* clinosafflorite (cobalt diarsenide), hole-type charge carriers: HSE06 + spin-orbit coupling 600 K Seebeck coefficient when doped to 1e+18 carriers per cubic centimeter 91 μV K⁻¹, 600 K Seebeck coefficient when doped to 1e+19 carriers per cubic centimeter 271 μV K⁻¹, 600 K Seebeck coefficient when doped to 1e+20 carriers per cubic centimeter 192 μV K⁻¹, 600 K Seebeck coefficient when doped to 1e+21 carriers per cubic centimeter 85 μV K⁻¹
* monoclinic antimony trisulfide (C2/m): r2SCAN+rVV10 (remark: without LO-TO splitting) top zone-centre optical mode 340 1/cm
* hexagonal Ba5Nb3O3F20 (P6_3/m): r2SCAN meta-GGA averaged Ba self-IFC 97 N/m, averaged Nb self-IFC 653 N/m, averaged O self-IFC 266 N/m, averaged F self-IFC 110 N/m
* CaMoN3 (C2/m): r2SCAN + spin-orbit coupling (remark: The undoped crystal's own electrons and holes change the coefficient by 10 μV/K or more up to 10¹⁹ per cm³ at 900 K, and the second set's often at heavier doping and lower temperature too. Those values hang on the gap, and on giving electrons and holes the same relaxation time. r2SCAN usually makes a gap too narrow. HSE06 gives these bands a gap of 1.73 eV) intrinsic S at 600 K 104 μV K⁻¹, intrinsic S at 900 K 71 μV K⁻¹